{"formula": "LiCN", "sg": "#62", "xc": "r²SCANh", "net magnetic moment [μB per atom]": 0.00}
{"formula": "MgCoO2", "sg": "P21/m", "xc": "r²SCAN+U", "net magnetic moment [μB per atom]": 0.00}
{"formula": "CuCrO4", "sg": "#63", "xc": "r²SCAN+U", "net magnetic moment [μB per atom]": 0.00}
{"formula": "MgZnTeS", "sg": "#156", "xc": "r²SCAN+rVV10", "net magnetic moment [μB per atom]": 0.00}